Calculated properties

Compound  Symmetry  Theory  Remark  D(E) averaged from about 0.4 eV below to about 0.4 eV above E_F [states/eV per atom]
ScLiSn  F-43m  DFT (PBE)  -  0.231
Fe3Ru  Pm-3m  revPBE  doubtful  1.520